Computed values

With r2SCAN+rVV10, we obtain for SnGe3Te4 (P3m1) a density of states within about 0.4 eV of the Fermi level of 0.117 states/eV per atom, a highest zone-centre vibration of the computed cell of 206.0 cm⁻¹ and an energy of mixing from GeTe and SnTe in the P3m1 structure of 6.822 meV/atom.